Calculated properties

ordered Al₀.₅Ga₀.₅P in P3m1, No. 156 | PBE | hole effective mass (harmonic mean over directions): 0.312 m₀
SnBaBr₄ in P4/nmm, No. 129, fixed PbSnBr₄ cell | LDA | hole effective mass (harmonic mean over directions): 0.938 m₀
lead zirconium oxide in P4mm, No. 99, biaxially strained by +3.6% in the (100) plane, cell otherwise fixed | PBEsol (remark: doubtful) | hole effective mass (harmonic mean over directions): 0.617 m₀
MgGe2ZrO5 in P3m1, +0.75% biaxial strain in the (0001) plane | LDA | hole effective mass (harmonic mean over directions): 3.914 m₀
InAlO3 in R-3c | PBE | hole effective mass (harmonic mean over directions): 1.859 m₀
YLa₃O₆ in P3m1, No. 156, -3% uniaxial deformation along [11̄00], cell otherwise fixed | PBE (remark: doubtful) | hole effective mass (harmonic mean over directions): 2.226 m₀
WMoTe4, sheet, +2.4% biaxial strain in its plane | PW91 | hole effective mass (harmonic mean over directions): 0.499 m₀
Ge₂SiN₄ in Cc, No. 9, biaxially strained by -0.5% in the (001) plane | PBEsol (remark: doubtful) | hole effective mass (harmonic mean over directions): 1.381 m₀
MoSnMn₂O₇ in Cm, No. 8 | PBE (remark: doubtful) | hole effective mass (harmonic mean over directions): 1.601 m₀
ordered Cd₀.₇₅Mg₀.₂₅Se₀.₇₅Te₀.₂₅ in P3m1, No. 156, +1.5% axial strain in the [112̄0] direction | GLLB-SC | hole effective mass (harmonic mean over directions): 0.460 m₀
zirconium orthosilicate in Cmmm, No. 65, at a pressure of 6 GPa | SCAN | hole effective mass (harmonic mean over directions): 1.682 m₀
SrHfO3 in Imma | PBE (remark: doubtful) | hole effective mass (harmonic mean over directions): 2.224 m₀